First-principles data

At the r²SCAN+SOC level, Nb-site Ta in NbPt<sub>2</sub>Si<sub>3</sub> (Pmc2<sub>1</sub>, no. 26) (1 in every 4 substituted) shows a density of states N(E) averaged over approximately E<sub>F</sub> ± 0.4 eV of 0.288 states/eV per atom.
At the SCAN level, a neutral O vacancy (site 4 of 4) in Mg<sub>4</sub>GeSiO<sub>8</sub> (P3m1, no. 156) (28-atom host supercell, chemical potentials taken from the elemental phases) (remark: doubtful: it includes the strain energy of another functional's geometry) shows a ΔE<sub>f</sub> of 4.56 eV.
According to WC, In<sub>2</sub>Te<sub>5</sub> (I4/m, no. 87) has a reciprocal of the direction-averaged inverse hole effective mass of 0.295 m0.
According to PET-OMat-S (machine-learned potential), InAl<sub>2</sub>N<sub>3</sub> (P3m1, no. 156) has a volume per atom of 12.3 A^3/atom.
According to PBE, a neutral O vacancy (site 2 of 2) in Li<sub>4</sub>GeO<sub>4</sub> (Cmcm, no. 63) (36-atom host supercell, chemical potentials taken from the elemental phases) (remark: doubtful: it includes the strain energy of another functional's geometry) has a ΔE<sub>f</sub> of 4.31 eV.
At the rVV10 level, TaSiAs (100) (P4/nmm, no. 129) (3.5 Å thick film) (remark: doubtful: it includes the strain energy of another functional's geometry) shows a specific surface energy of 1.49 J/m2.
At the PBE level, the (11-20) surface of CoAg (R-3m) (5.4 Å film) shows an E<sub>vac</sub> − E<sub>F</sub> of 4.20 eV.
According to PBE, Ta<sub>2</sub>VC<sub>3</sub> (010) (Immm, no. 71) (8.7 Å thick film) has an E<sub>vac</sub> − E<sub>F</sub> of 3.69 eV.